Ti2Rh (I4/mmm), Sb substituting for Ti, 1 in 18 by DFT-PBEsol -> density of states within about 0.4 eV of the Fermi energy 0.659 states/eV per atom
tetragonal AuPt₃Sr₂Ge₄ (P4̄m2, #115), neutral V_Pt (5-fold site), calculated in a cell of 30 atoms by r2SCAN+SOC -> density of states within about 0.4 eV of the Fermi energy 0.416 states/eV per atom
trigonal HfYB₄ (P3̄m1, #164) by DFT-HSE06 -> density of states within about 0.4 eV of the Fermi energy 0.188 states/eV per atom
tetragonal Cu₄LaP₃ (P4/mmm, #123) by OFR2 -> density of states within about 0.4 eV of the Fermi energy 0.365 states/eV per atom
Au5SiSb (P4/mmm) by DFT (LDA) (remark: doubtful) -> density of states within about 0.4 eV of the Fermi energy 0.272 states/eV per atom
Y7ScSi8 (C2/m), close pair by DFT-r2SCAN -> density of states within about 0.4 eV of the Fermi energy 0.493 states/eV per atom, binding energy Eb of the defect pair (negative for attraction) -0.035 eV
rhombohedral Au₄PdY (R3m, #160) by HSEsol -> density of states within about 0.4 eV of the Fermi energy 0.365 states/eV per atom
monoclinic Zr₂ScMg₃ (C2/m, #12), Hf_Zr (next to 3 Mg, 3 Sc and 6 Zr), substitution level 1/12 by optB88-vdW -> density of states within about 0.4 eV of the Fermi energy 0.926 states/eV per atom
orthorhombic Bi₄Zr₃Hf (Pmmn, #59), As_Bi (site 1 of 3), substitution level 1/16 by DFT-HSE06 -> density of states within about 0.4 eV of the Fermi energy 0.464 states/eV per atom
PuBi (Fm-3m), La substituting for Pu, 1 in 16 by DFT-HSE06 -> density of states within about 0.4 eV of the Fermi energy 0.350 states/eV per atom, spin polarisation near the Fermi level 79.26 %, net magnetic moment of the simulation cell (spin only) 75.19 Bohr magnetons, largest single-site spin moment (m_max) 5.139 Bohr magnetons
CoPdAu2In (P3m1) by HSEsol -> density of states within about 0.4 eV of the Fermi energy 0.374 states/eV per atom, largest single-site spin moment (m_max) 2.174 Bohr magnetons
W3Si5C8 (Pm), B substituting for C (site 7 of 8), 1 in 16 by DFT-HSE06 -> density of states within about 0.4 eV of the Fermi energy 0.214 states/eV per atom
orthorhombic Fe₄CaSr₃O₁₂ (Amm2, #38), neutral V_Sr (site 1 of 3), calculated in a cell of 40 atoms by DFT-r2SCAN -> density of states within about 0.4 eV of the Fermi energy 0.205 states/eV per atom, spin polarisation near the Fermi level -6.39 %, largest single-site spin moment (m_max) 3.187 Bohr magnetons
A15 Ta3Au (Pm-3n), Zr substituting for Ta, 1 in 24 by optB88-vdW (remark: doubtful: the average over energy may be far from the value at the Fermi level itself, and can even change the other way) -> density of states within about 0.4 eV of the Fermi energy 1.101 states/eV per atom
cubic BiCu₄Mg (F4̄3m, #216) by DFT-r2SCAN (remark: doubtful) -> density of states within about 0.4 eV of the Fermi energy 0.327 states/eV per atom
hexagonal Zr₂Se (P6₃/mmc, #194), Te_Se, substitution level 1/8 by r2SCAN+D3(BJ)-ATM -> density of states within about 0.4 eV of the Fermi energy 0.545 states/eV per atom
monoclinic Al₄RhMg₂Ge₂ (C2/m, #12), neutral Rh_Ge, calculated in a cell of 36 atoms by DFT-r2SCAN -> density of states within about 0.4 eV of the Fermi energy 0.213 states/eV per atom
orthorhombic moly disilicide (Pnma, #62), As_Si (10-fold site), substitution level 1/16 by HISS -> density of states within about 0.4 eV of the Fermi energy 0.086 states/eV per atom
hexagonal Hf₅Si₃ (P6₃/mcm, #193) by SOGGA -> density of states within about 0.4 eV of the Fermi energy 0.481 states/eV per atom
La3Rh2C2N3 (I4/mmm), neutral La vacancy (6-fold site), 50-atom cell by DFT-PBEsol -> density of states within about 0.4 eV of the Fermi energy 0.261 states/eV per atom
ikunolite (Bi₄S₃), Te_S (6-fold site), substitution level 1/12 by r2SCAN+D3(BJ) -> density of states within about 0.4 eV of the Fermi energy 0.179 states/eV per atom
trigonal SnAuAs (P3m1, #156) by DFT-PBEsol -> density of states within about 0.4 eV of the Fermi energy 0.516 states/eV per atom
La2Au4GaSi3 (C222) by OFR2 -> density of states within about 0.4 eV of the Fermi energy 0.364 states/eV per atom
tetragonal AlGa₃Pt₄Ca₂ (P4̄m2, #115), neutral V_Pt (site 2 of 3), calculated in a cell of 30 atoms by rev-vdW-DF2 -> density of states within about 0.4 eV of the Fermi energy 0.454 states/eV per atom